DFT results

c-elemental silicon, substitutional germanium atom complexed with a substitutional zinc atom, charge -1, spin 1/2, about Cs symmetry, nucleus: Si with 4 Si at 2.36 Å, 3.81 Å from the atom with the most spin, mean of 2 alike / r2SCAN on HSE06 geometries (remark: sensitive to the k-mesh) / spin-up minus spin-down electron count in the atom's Voronoi cell 0.033 electrons